Calculations on Ba2ZnZrTe5 in Cmc21, No. 36 with r2SCAN+rVV10 yield an average atomic basin volume of barium from Bader analysis of 28.0 Å3, an average atomic basin volume of zinc from Bader analysis of 16.9 Å3, an average atomic basin volume of zirconium from Bader analysis of 15.7 Å3 and an average atomic basin volume of tellurium from Bader analysis of 43.2 Å3.

Calculations on B2 PrHg with r²SCAN yield an average atomic basin volume of praseodymium from Bader analysis of 23.9 Å3 and an average atomic basin volume of mercury from Bader analysis of 32.8 Å3.

With r²SCAN, we obtain for Cs3TcF7 in P4/mbm, No. 127 an average atomic basin volume of cesium from Bader analysis of 35.1 Å3, an average atomic basin volume of technetium from Bader analysis of 10.3 Å3 and an average atomic basin volume of fluorine from Bader analysis of 16.0 Å3.

With r²SCAN, we obtain for MgHfP2 in R-3m, No. 166 an average atomic basin volume of magnesium from Bader analysis of 5.8 Å3, an average atomic basin volume of hafnium from Bader analysis of 13.1 Å3 and an average atomic basin volume of phosphorus from Bader analysis of 28.0 Å3.

Calculations on La2Ni3AgSi4 in P-4m2, No. 115 with r²SCAN yield an average atomic basin volume of lanthanum from Bader analysis of 20.0 Å3, an average atomic basin volume of nickel from Bader analysis of 14.9 Å3, an average atomic basin volume of silver from Bader analysis of 18.5 Å3 and an average atomic basin volume of silicon from Bader analysis of 16.5 Å3.

Calculations on C24H22Cl2CoN6O2 in P-1, No. 2 with r2SCAN+rVV10 yield an average atomic basin volume of cobalt from Bader analysis of 10.0 Å3, an average atomic basin volume of carbon from Bader analysis of 9.8 Å3, an average atomic basin volume of oxygen from Bader analysis of 18.5 Å3, an average atomic basin volume of nitrogen from Bader analysis of 13.3 Å3, an average atomic basin volume of hydrogen from Bader analysis of 5.7 Å3 and an average atomic basin volume of chlorine from Bader analysis of 29.0 Å3.

With r²SCAN, we obtain for pyrochlore bismuth pyrotitanate an average atomic basin volume of bismuth from Bader analysis of 16.6 Å3, an average atomic basin volume of titanium from Bader analysis of 7.0 Å3 and an average atomic basin volume of oxygen from Bader analysis of 12.9 Å3.

With r²SCAN, we obtain for SrAu2Sn2 in C2/m, No. 12 an average atomic basin volume of strontium from Bader analysis of 20.7 Å3, an average atomic basin volume of gold from Bader analysis of 27.3 Å3 and an average atomic basin volume of tin from Bader analysis of 26.1 Å3.

With r²SCAN, we obtain for Fe3Cr12S20 in P-1, No. 2 an average atomic basin volume of iron from Bader analysis of 10.6 Å3, an average atomic basin volume of chromium from Bader analysis of 9.7 Å3 and an average atomic basin volume of sulfur from Bader analysis of 22.2 Å3.

With r²SCAN, we obtain for Zr2Rh5Sn in Pbam, No. 55 an average atomic basin volume of zirconium from Bader analysis of 12.2 Å3, an average atomic basin volume of rhodium from Bader analysis of 17.5 Å3 and an average atomic basin volume of tin from Bader analysis of 16.3 Å3.

With r²SCAN, we obtain for Zr3Te in I-4, No. 82 an average atomic basin volume of zirconium from Bader analysis of 20.5 Å3 and an average atomic basin volume of tellurium from Bader analysis of 30.3 Å3.

With r²SCAN, we obtain for Ba8Ag2Ga in Cm, No. 8 an average atomic basin volume of barium from Bader analysis of 47.7 Å3, an average atomic basin volume of silver from Bader analysis of 54.9 Å3 and an average atomic basin volume of gallium from Bader analysis of 57.3 Å3.

Calculations on ScZr5 in Amm2, No. 38 with r²SCAN yield an average atomic basin volume of scandium from Bader analysis of 14.2 Å3 and an average atomic basin volume of zirconium from Bader analysis of 25.4 Å3.

With r²SCAN, we obtain for Hf3Ni7As4 in C2/m an average atomic basin volume of hafnium from Bader analysis of 13.1 Å3, an average atomic basin volume of nickel from Bader analysis of 12.0 Å3 and an average atomic basin volume of arsenic from Bader analysis of 17.1 Å3.

With r²SCAN, we obtain for KAg2GaF6 in P21/c, No. 14 an average atomic basin volume of potassium from Bader analysis of 18.2 Å3, an average atomic basin volume of silver from Bader analysis of 20.0 Å3, an average atomic basin volume of gallium from Bader analysis of 6.5 Å3 and an average atomic basin volume of fluorine from Bader analysis of 13.6 Å3.

With r²SCAN, we obtain for Sc3Ir3Ge2B in P-62m an average atomic basin volume of scandium from Bader analysis of 9.8 Å3, an average atomic basin volume of iridium from Bader analysis of 20.3 Å3, an average atomic basin volume of germanium from Bader analysis of 18.6 Å3 and an average atomic basin volume of boron from Bader analysis of 8.2 Å3.

With r²SCAN, we obtain for BaMg6Al2 in P4/mmm an average atomic basin volume of barium from Bader analysis of 29.5 Å3, an average atomic basin volume of magnesium from Bader analysis of 17.7 Å3 and an average atomic basin volume of aluminum from Bader analysis of 45.5 Å3.

Calculations on rubidium dimolybdate in Ama2, No. 40 with r²SCAN yield an average atomic basin volume of rubidium from Bader analysis of 26.3 Å3, an average atomic basin volume of molybdenum from Bader analysis of 10.5 Å3 and an average atomic basin volume of oxygen from Bader analysis of 17.5 Å3.

Calculations on KAu(SO4)2 in C2/c, No. 15 with r²SCAN yield an average atomic basin volume of potassium from Bader analysis of 19.8 Å3, an average atomic basin volume of gold from Bader analysis of 19.1 Å3, an average atomic basin volume of sulfur from Bader analysis of 3.6 Å3 and an average atomic basin volume of oxygen from Bader analysis of 15.3 Å3.

With r²SCAN, we obtain for Ni3ZnGa2 in P4/mmm, No. 123 an average atomic basin volume of nickel from Bader analysis of 12.0 Å3, an average atomic basin volume of zinc from Bader analysis of 11.4 Å3 and an average atomic basin volume of gallium from Bader analysis of 11.7 Å3.

Calculations on Sr2NiAgAs4 in Amm2, No. 38 with r²SCAN yield an average atomic basin volume of strontium from Bader analysis of 18.9 Å3, an average atomic basin volume of nickel from Bader analysis of 14.3 Å3, an average atomic basin volume of silver from Bader analysis of 20.5 Å3 and an average atomic basin volume of arsenic from Bader analysis of 25.5 Å3.

With r²SCAN, we obtain for Sc2TiAl3 in P63/mmc an average atomic basin volume of scandium from Bader analysis of 13.1 Å3, an average atomic basin volume of titanium from Bader analysis of 15.8 Å3 and an average atomic basin volume of aluminum from Bader analysis of 23.7 Å3.

Calculations on ScCu5Sn2 in P4/mmm with r²SCAN yield an average atomic basin volume of scandium from Bader analysis of 11.0 Å3, an average atomic basin volume of copper from Bader analysis of 14.1 Å3 and an average atomic basin volume of tin from Bader analysis of 20.5 Å3.

Calculations on CaRh3O4 in Pm-3n, No. 223 with r²SCAN yield an average atomic basin volume of calcium from Bader analysis of 10.6 Å3, an average atomic basin volume of rhodium from Bader analysis of 14.2 Å3 and an average atomic basin volume of oxygen from Bader analysis of 9.7 Å3.